DFT results

DFT-HSE06 gives RhPtGe2 (1 0 0) in Pmn21 (thickness t = 9.1 Å) a D(E) averaged from about 0.2 eV below to about 0.2 eV above EF of 0.338 states/eV per atom.
r²SCAN-L gives a Hf_{Ti} center in ZrTiCu in P4/nmm (site fraction 1/8) a D(E) averaged from about 0.4 eV below to about 0.4 eV above EF of 0.783 states/eV per atom.
DFT-PBEsol gives an Ag_{Au} center (6-fold site) in Au7CuIn2Sb2 in Fmmm (site fraction 1/14) a ΔE_sub of 0.53 eV.
DFT-r2SCAN predicts that Ra2TeH2 (1 0 1) in I4/mmm (thickness t = 8.5 Å) has a surface energy of 0.47 J/m2.
MS-PBEl gives Nb6Mo5Ru (0 0 1) in Immm (thickness t = 20.3 Å) (remark: doubtful: it includes the strain energy of another functional's geometry) a surface energy of 2.84 J/m2.
DFT-PBEsol gives a V_{Al} (q = 0) center in MnFe2Al in F-43m (32-site supercell) (remark: doubtful) a D(E) averaged from about 0.4 eV below to about 0.4 eV above EF of 1.126 states/eV per atom, a degree of spin polarisation around EF of -5.05 %, a total spin moment ms of the cell of 14.11 μB and a maximum local spin moment of 2.461 μB.
MS0 predicts that a V_{Mg} (q = 0) center in CaMg2MnSe4 in Fmmm (32-site supercell, all Δμ = 0 relative to the elemental phases) (remark: doubtful: it includes the strain energy of another functional's geometry) has an energy of formation of 2.75 eV.
DFT-PBEsol predicts that a V_{Sc} (q = 0) center in Sc6InN7 in R-3 (28-site supercell) (remark: doubtful) has a total spin moment ms of the cell of 0.147 μB and a maximum local spin moment of 0.020 μB.